Calculated properties

- gas-phase formation of BHBr2 and BH2Br from BBr3 and BH3 via ligand exchange: transition-state theory with Eckart tunneling on PW6B95-D3(BJ)//ωB97X-D3(BJ) (remark: not checked against measurements; overstated, as the saddle lies below the reactants) log10 rate constant (cm3 molecule-1 s-1, 100 °C, high-P limit) -11.1, log10 rate constant (cm3 molecule-1 s-1, 200 °C, high-P limit) -11.4, log10 rate constant (cm3 molecule-1 s-1, 300 °C, high-P limit) -11.6, log10 rate constant (cm3 molecule-1 s-1, 400 °C, high-P limit) -11.7
- the gas-phase protolysis MoH2Cp2 + HCl → MoHCp2Cl + H2: transition-state theory with Eckart tunneling on PW6B95-D3(BJ)//ωB97X-D3(BJ) (remark: the same calculation in ωB97M-V missed its lab check on rates) log10 rate constant (cm3 molecule-1 s-1, 100 °C, high-P limit) -26.3, log10 rate constant (cm3 molecule-1 s-1, 200 °C, high-P limit) -23.4, log10 rate constant (cm3 molecule-1 s-1, 300 °C, high-P limit) -21.5, log10 rate constant (cm3 molecule-1 s-1, 400 °C, high-P limit) -20.1
- gas-phase reaction Hf(MeCp)2(CH3)2 + Si(NH2)4 → Hf(NHSi(NH2)3)(MeCp)2(CH3) + CH4, second reactant: a molecular model of an amino group; surface modeled: silicon nitride: transition-state theory with Eckart tunneling on PW6B95-D3(BJ)//ωB97X-D3(BJ) (remark: not checked against measurements) log10 rate constant (cm3 molecule-1 s-1, 100 °C, high-P limit) -24.1, log10 rate constant (cm3 molecule-1 s-1, 200 °C, high-P limit) -22.7, log10 rate constant (cm3 molecule-1 s-1, 300 °C, high-P limit) -21.7, log10 rate constant (cm3 molecule-1 s-1, 400 °C, high-P limit) -21.0
- CuI + Si2H6 → Cu(SiH3) + SiH3I (silylation, gas phase): transition-state theory with Eckart tunneling on PBE0-D3(BJ)//ωB97X-D3(BJ) (remark: not checked against measurements; overstated, as the saddle lies below the reactants) log10 rate constant (cm3 molecule-1 s-1, 100 °C, high-P limit) -13.2, log10 rate constant (cm3 molecule-1 s-1, 200 °C, high-P limit) -12.6, log10 rate constant (cm3 molecule-1 s-1, 300 °C, high-P limit) -12.5, log10 rate constant (cm3 molecule-1 s-1, 400 °C, high-P limit) -12.5